DFT results

| compound | method | remark | result |
|---|---|---|---|
| single B adatom on the Ir(111) surface | r2SCAN+rVV10 | - | adatom–Ir bond length (shortest) at the most stable site 2.00 angstrom; vertical adatom height in the most favourable adsorption site, referenced to the clean surface's outermost atom 1.19 angstrom; Bader charge at the lowest-energy site 0.50 e; magnitude of the adatom's Hirshfeld magnetic moment (spin only) at the lowest-energy site 0.00 Bohr magnetons; relative energy of the hcp site with respect to the fcc site -0.290 eV |
| a single Ir adatom on two layers of pseudomorphic Ir on Ru(0001) | r2SCAN+rVV10 | the added element's arrangement is assumed | adatom–Ir bond length (shortest) at the most stable site 2.43 angstrom; vertical adatom height in the most favourable adsorption site, referenced to the clean surface's outermost atom 1.83 angstrom; Bader charge at the lowest-energy site -0.04 e; magnitude of the adatom's Hirshfeld magnetic moment (spin only) at the lowest-energy site 0.73 Bohr magnetons; relative energy of the hcp site with respect to the fcc site -0.112 eV |
| single adatom of Ru on the Rh(111) substrate capped with one pseudomorphic Ir layer | DFT-PBEsol | functionals disagree on its spin; the added element's arrangement is assumed | adatom–Ir bond length (shortest) at the most stable site 2.38 angstrom; vertical adatom height in the most favourable adsorption site, referenced to the clean surface's outermost atom 1.77 angstrom; Bader charge at the lowest-energy site 0.23 e; magnitude of the adatom's Hirshfeld magnetic moment (spin only) at the lowest-energy site 0.34 Bohr magnetons; relative energy of the hcp site with respect to the fcc site -0.109 eV |
| single Mo adatom on the W_0.75Ir_0.25 top layer of W(110) | r2SCAN+rVV10 | the added element's arrangement is assumed | adatom–Ir bond length (shortest) at the most stable site 2.43 angstrom; vertical adatom height in the most favourable adsorption site, referenced to the clean surface's outermost atom 1.59 angstrom; Bader charge at the lowest-energy site 0.12 e; magnitude of the adatom's Hirshfeld magnetic moment (spin only) at the lowest-energy site 0.00 Bohr magnetons |